Computed values

Q: What does GGA-PBEsol give for Ag at the Mg position (Ag_Mg) in inverse spinel magnesium indium oxide (space group Imma) (1 out of 4)?
A: The theoretical widest gap near the Fermi level is 0.676 eV and the theoretical gap between filled and empty levels is 0.000 eV.

Q: What does N12 give for Zn at the Ga position (Zn_Ga) in tetragonal ordered In₀.₄Ga₀.₄Al₀.₂Sb (space group I4̄m2) (1 out of 6) (remark: doubtful: it includes the strain energy of another functional's geometry)?
A: The substitution energy is 0.56 eV.

Task: estimate the optB86b-vdW result for a (112̄0) slab of rhombohedral MgY₂GeO₆ (space group R3̄) (film thickness 10.8 Å) (remark: doubtful: it includes the strain energy of another functional's geometry).
Answer: surface energy 1.37 J/m²

Task: estimate the GGA-PBEsol result for a neutral Ag-on-Sc antisite (next to 7 Ag, 1 Cu and 6 Sc) in Sc6Ag5Cu (space group Immm) (24-atom cell, from the pure elements).
Answer: formation energy 0.58 eV

Q: What does DFT-LDA give for triclinic MoIr₃Co₂ (space group P1̄)?
A: The density of states within about 0.4 eV of the Fermi level is 1.161 states/eV per atom, the spin polarisation near the Fermi level is -10.76 % and the largest spin moment on one atom is 0.692 μB.

Task: estimate the optB88-vdW result for orthorhombic Sr₂Ni₃AuSb₄ (space group C222).
Answer: density of states within about 0.4 eV of the Fermi level 0.510 states/eV per atom

Q: What does GGA-PBEsol give for a (110) slab of tetragonal Ca₂MgAu (space group P4/mmm) (film thickness 5.1 Å) (remark: doubtful)?
A: The density of states within about 0.2 eV of the Fermi level is 0.953 states/eV per atom.

Task: estimate the GGA-PBEsol result for monoclinic LaScPt₂Ge₂ (space group C2/m).
Answer: volume 19.4 Å³ per atom

Q: What does r²SCAN give for triclinic Cr₃W₃Os₂S₈ (space group P1)?
A: The volume is 15.0 Å³ per atom.

Q: What does r2SCAN0 give for Nb substituting for V in VTe2H (space group R3m) (1 in 13)?
A: The theoretical widest gap near the Fermi level is 2.433 eV and the theoretical gap between filled and empty levels is 2.433 eV.

Q: What does HSE give for a (010) slab of orthorhombic BaAg₂VS₄ (space group I222) (film thickness 10.5 Å)?
A: The net magnetic moment is 0.12 μB per atom.

Task: estimate the N12 result for monoclinic VNi₅ (space group C2/m) (remark: doubtful: it includes the strain energy of another functional's geometry).
Answer: formation energy -0.16 eV per atom